| formula | case | theory | remark | hafnium 4f7/2 ionisation energy referred to the adsorbate-free surface's vacuum level after calibration against a single measured line [eV] |
|---|---|---|---|---|
| hydroxylated m-HfO$_{2}$($\bar{1}$11) with terminal and bridging OH coverages of 2.3 and 2.3 nm⁻² | surface Hf atom (bonded to 6 O, and to O of the adsorbate; 1.6 Å below the adsorbate-free surface's top heavy atom; one of 2 alike) beside the adsorbed product of the step O-H* + Si(nPr)(OMe)3 → O-Si(nPr)(OMe)2* + MeOH, coverage 0.76 × 10¹⁴ cm⁻² | HSE06 ΔSCF on r2SCAN+rVV10 geometries | its lab check passed, but had no case like this; its calibration, in a metal, may not carry over; the product may have lower forms; less sure for a transition metal in a compound | 21.47 |